crystal & system & functional & remark & result \\
\hline
clean TiN(100) surface & I atom (bonded to Ti of the surface) of reacted HI (split into I (on Ti) and H (on Ti)), θ = 0.86 nm⁻² & RPBE ΔSCF on r²SCAN+rVV10 geometries & its lab check passed, but had no case like this; other products may be lower & I 3d5/2 BE (vs. EF, one-point calibration to experiment) 619.05 eV \\
bare hexagonal La2O3(0001) & I atom (in H2ISi; bonded to Si, and to La of the surface) of reacted SiH2I2 (split into H2ISi (on La and O) and I (on La)), coverage 0.83 per nm² & r²SCAN ΔSCF on r²SCAN+rVV10 geometries & its lab check passed, but had no case like this; other products may be lower; a little less sure, as it converged slowly & I 3d5/2 binding energy (referenced to the vacuum level of the adsorbate-free surface, calibrated to one measured line) 625.13 eV \\
ZrO2(-111) (monoclinic, clean surface) & I atom (bonded to Hf) of intact adsorbed HfI4, θ = 0.75 nm⁻² & r²SCAN ΔSCF on r²SCAN+rVV10 geometries & its lab check passed, but had no case like this & I 3d5/2 binding energy (referenced to the vacuum level of the adsorbate-free surface, calibrated to one measured line) 623.88 eV \\
pristine CoSi2(111) terminated by a complete Si–Co–Si triple layer & I atom (in I3Ti; bonded to Ti) of reacted TiI4 (split into I3Ti (on Co and Si) and I (on Co and Si)), θ = 0.91 nm⁻² & r²SCAN ΔSCF on r²SCAN+rVV10 geometries & its lab check passed, but had no case like this; other products may be lower & I 3d5/2 BE (vs. EF, one-point calibration to experiment) 618.62 eV \\
am-SiO2 with a surface OH concentration of 4.1 per nm² & I atom (in I2Si; bonded to Si; one of 2 alike) of the adsorbed product of the step O-H* + O-SiI3* → (O)2SiI2* + HI (earlier: SiI4 binds at O-H and loses I as HI), θ = 0.69 nm⁻² & PBEsol ΔSCF on r²SCAN+rVV10 geometries & its lab check passed, but had no case like this; one small patch, and a learned potential made the glass; the surface is metastable, as it has a lower form; the product may have lower forms & I 3d5/2 binding energy (referenced to the vacuum level of the adsorbate-free surface, calibrated to one measured line) 626.21 eV \\
bare NiSi(010), in the setting Pnma, whose b is the shortest axis & I atom (bonded to H, and to Ni of the surface) of intact adsorbed HI, coverage 0.89 per nm² & r²SCAN ΔSCF on r²SCAN+rVV10 geometries & its lab check passed, but had no case like this; the thin slab distorts; the surface is metastable, as it has a lower form; at best metastable, as a reacted form is lower & I 3d5/2 BE (vs. EF, one-point calibration to experiment) 620.90 eV \\
HfO2(-111) (monoclinic, clean surface) & I atom (bonded to Hf, and to Hf of the surface; I-Hf 2.93 Å, I-surface Hf 3.18 Å) of intact adsorbed HfI4, θ = 0.76 nm⁻² & HSE06 ΔSCF on r²SCAN+rVV10 geometries & its lab check passed, but had no case like this & I 3d5/2 binding energy (referenced to the vacuum level of the adsorbate-free surface, calibrated to one measured line) 624.24 eV \\